Calculated properties

Compound & Symmetry & System & Functional & Electron affinity [eV] \\
\hline
(001)-oriented MgZr$_{2}$O$_{5}$ surface & #63 & 5.2 Å thick & PW91 & 2.0 \\